Simulation summary

We ran HSE06 on the H-decorated N dangling bond at an Si–N–Si site close to the Si2N2O-on-Si(001) interface (0.4 Å into the amorphous Si2N2O from interface 1) (remark: one site in one model; one charge is only metastable; a lower structure may be missing; its depth differs with its charge; this method missed its lab check) and found that its trap energy E_T − E_V for the +2/0 transition, referenced to the Si valence band is -0.21 eV.
We ran r2SCAN on an O vacancy with added H near the interface of Al2O3 on Si(001) (0.2 Å into the amorphous Al2O3 from interface 1, the upper (001) face of Si against Al2O3) (remark: one site in one model; its depth differs with its charge; the same calculation in HSE06 missed its lab check) and found that its trap energy E_T − E_V for the +1/-1 transition, referenced to the Si valence band is 0.60 eV.
We ran r2SCAN on an O vacancy near an interface of the Hf0.5Zr0.5O2/SiO2/Si(001) stack (0.8 Å into the amorphous SiO2 from interface 3, the second interface of SiO2 with Hf0.5Zr0.5O2, at a site bonded to 1 Hf + 1 Si + 1 Zr) (remark: one site in one model; a metastable level in HSE06; not converged with the cell's size; the same calculation in HSE06 missed its lab check) and found that its trap energy E_T − E_V for the +2/+1 transition, referenced to the Si valence band is 0.16 eV.
We ran HSE06 on an O vacancy near an interface of the HfO2/SiO2/Si(001) stack (1.6 Å into the amorphous HfO2 from interface 2, the first interface of SiO2 with HfO2, at a site bonded to 3 Hf) (remark: one site in one model; one charge is only metastable; the glass itself may hold the carrier; the defect moves or rebonds away from this site; a lower structure may be missing; this method missed its lab check) and found that its trap energy E_T − E_V for the +2/0 transition, referenced to the Si valence band is 1.45 eV, its energy from the +2/0 defect level up to the conduction band minimum of silicon is -0.32 eV, its trap energy E_T − E_V for the +2/0 transition, with respect to the a-SiO2 valence band is 4.95 eV, its energy from the +2/0 transition level up to the amorphous SiO2 CBM is 2.52 eV, its trap energy E_T − E_V for the +2/0 transition, with respect to the a-HfO2 valence band is 4.64 eV and its energy from the +2/0 transition level up to the amorphous HfO2 CBM is 0.91 eV.
When an O dangling bond (backed by one Si) near the interface of SiO2 on Si(001) under 1.5% biaxial tension (5.4 Å into the amorphous SiO2 from interface 1) is calculated with HSE06 (remark: one site in one model; one charge is only metastable; this method missed its lab check), the trap energy E_T − E_V for the 0/-1 transition, referenced to the Si valence band is -0.18 eV, the energy from the 0/-1 defect level up to the conduction band minimum of silicon is 1.06 eV, the trap energy E_T − E_V for the 0/-1 transition, with respect to the a-SiO2 valence band is 3.69 eV and the energy from the 0/-1 transition level up to the amorphous SiO2 CBM is 3.78 eV.
We ran HSE06 on a Si vacancy near the Si4O5N2/Si(001) interface (5.0 Å into the Si from interface 2, at a site bonded to 4 Si) (remark: one site in one model; one charge is only metastable; this method missed its lab check) and found that its trap energy E_T − E_V for the +2/+1 transition, referenced to the Si valence band is -0.13 eV, its energy from the +2/+1 defect level up to the conduction band minimum of silicon is 1.26 eV, its trap energy E_T − E_V for the +2/+1 transition, with respect to the a-Si4O5N2 valence band is 2.06 eV and its energy from the +2/+1 transition level up to the amorphous Si4O5N2 CBM is 3.94 eV.
When V_O defect in the interface region of HfO2 on Si(001) (5.2 Å into the amorphous HfO2 from interface 2, the lower (001) face of Si against HfO2, at a site bonded to 3 Hf) is calculated with r2SCAN (remark: one site in one model; one charge is only metastable; the glass itself may hold the carrier; the same calculation in HSE06 missed its lab check), the trap energy E_T − E_V for the +1/0 transition, referenced to the Si valence band is 0.94 eV.
When interstitial H near the interface of Si3N4 on Si(001) (0.3 Å into the Si from interface 2, bonded to 1 N at charge +1, bonded to 1 Si at charge -1) is calculated with TASK (remark: one site in one model; one charge is only metastable; the H stays a proton, with its electrons on the stack's own atoms; the same calculation in HSE06 missed its lab check), the trap energy E_T − E_V for the 0/-1 transition, referenced to the Si valence band is -0.14 eV.
We ran HISS on dangling bond on a silicon atom with two Si and one O nearest neighbors, in the vicinity of the interface of the Si(001)/SiO2/ZrO2 stack (0.5 Å into the Si from interface 4, the lower (001) face of Si against SiO2) (remark: one site in one model; one charge is only metastable; the same calculation in HSE06 failed its lab check) and found that its trap energy E_T − E_V for the 0/-1 transition, referenced to the Si valence band is 1.45 eV.